compound & case & theory & remark & result \\
\hline
4-atom ruthenium nucleus on the clean monoclinic ZrO₂(1̄11) surface & most stable structure that is 3D or stands on the surface & r2SCAN+rVV10 & - & shortest intracluster Ru–Ru distance 2.28 Å; shortest interatomic distance to O in the surface 2.07 Å; Bader charge transfer from the cluster to the support (positive when the cluster loses electrons) 0.31 e; Hirshfeld-partitioned net spin moment on the supported cluster 3.8 μ_B; cluster–substrate binding energy excluding the relaxation of the detached cluster (positive = bound) 6.18 eV \\
5-atom Ru cluster on bare Ta-terminated θ-TaN(0001) & energetically best arrangement flat on the substrate & PBEsol & - & shortest intracluster Ru–Ru distance 2.70 Å; shortest interatomic distance to Ta in the surface 2.48 Å; Bader charge transfer from the cluster to the support (positive when the cluster loses electrons) -3.08 e; Hirshfeld-partitioned net spin moment on the supported cluster 0.0 μ_B; cluster–substrate binding energy excluding the relaxation of the detached cluster (positive = bound) 24.95 eV \\
adsorbed Ru cluster of size n = 6 on Ti(0001) & energetically best arrangement flat on the substrate & PBEsol & the program warned about an electronic state; the slab's magnetism may be an artefact & shortest intracluster Ru–Ru distance 2.79 Å; shortest interatomic distance to Ti in the surface 2.33 Å; Hirshfeld-partitioned net spin moment on the supported cluster 0.0 μ_B; cluster–substrate binding energy excluding the relaxation of the detached cluster (positive = bound) 35.82 eV \\
cluster of 6 Ru atoms on the bare AlN(101̄0) surface & most stable structure that is 3D or stands on the surface & r2SCAN+rVV10 & the program warned about an electronic state & shortest intracluster Ru–Ru distance 2.24 Å; shortest interatomic distance to N in the surface 2.23 Å; Bader charge transfer from the cluster to the support (positive when the cluster loses electrons) -0.50 e; Hirshfeld-partitioned net spin moment on the supported cluster 0.1 μ_B; cluster–substrate binding energy excluding the relaxation of the detached cluster (positive = bound) 9.14 eV \\
adsorbed Ru cluster of size n = 6 on Pt(111) & most stable structure that is 3D or stands on the surface & r2SCAN+rVV10 & the program warned about an electronic state; its magnetic state differs between methods & shortest intracluster Ru–Ru distance 2.41 Å; shortest interatomic distance to Pt in the surface 2.53 Å; Bader charge transfer from the cluster to the support (positive when the cluster loses electrons) 1.39 e; Hirshfeld-partitioned net spin moment on the supported cluster 9.8 μ_B; cluster–substrate binding energy excluding the relaxation of the detached cluster (positive = bound) 14.54 eV \\
cluster of 4 Ru atoms on the bare NiAl(110) surface & most stable structure that is 3D or stands on the surface & r2SCAN+rVV10 & its magnetic state differs between methods & shortest intracluster Ru–Ru distance 2.34 Å; shortest interatomic distance to Al in the surface 2.39 Å; Bader charge transfer from the cluster to the support (positive when the cluster loses electrons) -1.88 e; Hirshfeld-partitioned net spin moment on the supported cluster 5.2 μ_B; cluster–substrate binding energy excluding the relaxation of the detached cluster (positive = bound) 8.94 eV \\
cluster of 3 Ru atoms on the bare TiC(100) surface & most stable structure that is 3D or stands on the surface & r2SCAN+rVV10 & - & shortest intracluster Ru–Ru distance 2.44 Å; shortest interatomic distance to C in the surface 1.98 Å; Bader charge transfer from the cluster to the support (positive when the cluster loses electrons) 0.20 e; Hirshfeld-partitioned net spin moment on the supported cluster 3.0 μ_B; cluster–substrate binding energy excluding the relaxation of the detached cluster (positive = bound) 6.01 eV \\
4-atom Ru cluster on the bare α-MoO₃(010) surface & energetically best arrangement flat on the substrate & r2SCAN+rVV10 & - & shortest intracluster Ru–Ru distance 2.40 Å; shortest interatomic distance to O in the surface 1.97 Å; Bader charge transfer from the cluster to the support (positive when the cluster loses electrons) 2.60 e; Hirshfeld-partitioned net spin moment on the supported cluster 0.0 μ_B; cluster–substrate binding energy excluding the relaxation of the detached cluster (positive = bound) 8.69 eV \\
a 5-atom Ru cluster on monolayer MoS2 & lowest flat-lying form & r2SCAN+rVV10 & - & shortest intracluster Ru–Ru distance 2.82 Å; shortest interatomic distance to S in the surface 2.15 Å; Bader charge transfer from the cluster to the support (positive when the cluster loses electrons) 1.28 e; Hirshfeld-partitioned net spin moment on the supported cluster 3.4 μ_B; cluster–substrate binding energy excluding the relaxation of the detached cluster (positive = bound) 8.94 eV \\
clean W-terminated WC(0001) surface with an adsorbed Ru_6 cluster & energetically best arrangement flat on the substrate & r2SCAN+rVV10 & - & shortest intracluster Ru–Ru distance 2.65 Å; shortest interatomic distance to W in the surface 2.49 Å; Bader charge transfer from the cluster to the support (positive when the cluster loses electrons) -2.68 e; Hirshfeld-partitioned net spin moment on the supported cluster 0.0 μ_B; cluster–substrate binding energy excluding the relaxation of the detached cluster (positive = bound) 24.55 eV \\
a 5-atom Ru cluster on Co(0001) & lowest flat-lying form & RPBE & - & shortest intracluster Ru–Ru distance 2.38 Å; shortest interatomic distance to Co in the surface 2.37 Å; Bader charge transfer from the cluster to the support (positive when the cluster loses electrons) -0.50 e; Hirshfeld-partitioned net spin moment on the supported cluster 3.0 μ_B; cluster–substrate binding energy excluding the relaxation of the detached cluster (positive = bound) 11.16 eV \\
a 4-atom Ru cluster on Ir(111) & lowest flat-lying form & r2SCAN+rVV10 & - & shortest intracluster Ru–Ru distance 2.37 Å; shortest interatomic distance to Ir in the surface 2.47 Å; Bader charge transfer from the cluster to the support (positive when the cluster loses electrons) 0.70 e; Hirshfeld-partitioned net spin moment on the supported cluster 0.0 μ_B; cluster–substrate binding energy excluding the relaxation of the detached cluster (positive = bound) 11.87 eV \\
supported Ru_3 cluster on NH₂- and NH-covered β-Si₃N₄(101̄0) (4.5 and 4.5 per nm², respectively) & energetically best arrangement flat on the substrate & r2SCAN+rVV10 & may include a change of the surface itself & shortest intracluster Ru–Ru distance 2.31 Å; shortest interatomic distance to N in the surface 2.13 Å; Bader charge transfer from the cluster to the support (positive when the cluster loses electrons) -0.07 e; Hirshfeld-partitioned net spin moment on the supported cluster 6.0 μ_B; cluster–substrate binding energy excluding the relaxation of the detached cluster (positive = bound) 2.84 eV \\
Ru cluster with 4 atoms on Ru(0001) & energetically best arrangement flat on the substrate & r2SCAN+rVV10 & - & shortest intracluster Ru–Ru distance 2.51 Å; shortest interatomic distance to Ru in the surface 2.47 Å; Bader charge transfer from the cluster to the support (positive when the cluster loses electrons) -0.09 e; Hirshfeld-partitioned net spin moment on the supported cluster 1.0 μ_B; cluster–substrate binding energy excluding the relaxation of the detached cluster (positive = bound) 13.33 eV \\